DFT results

Calculations on digadolinium carbide [R-3m] with r²SCAN+rVV10 yield an E_f of -0.3 eV per atom. With r²SCAN, we obtain for RbKTeO4 [Ama2] an E_f of -1.5 eV per atom. Calculations on CuZn3InS5 [P1] with r²SCAN yield an E_f of -0.8 eV per atom. Calculations on AgIn2AsTe2 [I-4m2] with r²SCAN yield an E_f of -0.4 eV per atom. With r²SCAN, we obtain for Co2VGe [Fm-3m] an E_f of -0.2 eV per atom. With r²SCAN, we obtain for Nd2InTe [Cmcm] an E_f of -1.2 eV per atom. With r²SCAN, we obtain for ZrAs4O12 [Pbcn] an E_f of -1.6 eV per atom. Calculations on SrCaTi2O6 [Cmcm] with r²SCAN yield an E_f of -3.4 eV per atom. With r²SCAN, we obtain for KCuSn3 [I4mm] an E_f of -0.1 eV per atom. Calculations on BaPdS2 [Cmcm] with r²SCANh yield an E_f of -1.5 eV per atom. Calculations on RhPtBeZn [F-43m] with r²SCAN yield an E_f of -0.6 eV per atom. With HSE06, we obtain for Mg2ZnS3 [Cc] an E_f of -1.4 eV per atom. With r²SCAN, we obtain for Li2Mg2Si4O11 [P-1] an E_f of -2.9 eV per atom. Calculations on manganese(II) chromite [Fd-3m] with r²SCAN yield an E_f of -2.4 eV per atom. With r²SCAN, we obtain for NiRu3P2 [Pmc21] an E_f of -0.4 eV per atom. Calculations on Sn3Te2Se [P-3m1] with r²SCAN+rVV10 yield an E_f of -0.3 eV per atom. With r²SCAN+rVV10, we obtain for CsSmSe2 [R-3m] an E_f of -2.0 eV per atom. With HSE06, we obtain for SnV4O12 [P2/c] an E_f of -2.2 eV per atom. With r²SCAN+rVV10, we obtain for Ga6S7 [P21/m] an E_f of -0.6 eV per atom. Calculations on Ta26Cu [Im-3m] (no spin) with r²SCAN yield an E_f of 0.0 eV per atom. Calculations on Sc32CrSb31 [Im-3m] with r²SCAN yield an E_f of -0.7 eV per atom. Calculations on ReCd11As24 [P2] with r²SCAN+rVV10 yield an E_f of 0.0 eV per atom. Calculations on Sc5GaS4 [I4/m] with r²SCAN+rVV10 yield an E_f of -1.9 eV per atom. With r²SCAN, we obtain for ScMgCo4B4 [P21/m] an E_f of -0.4 eV per atom.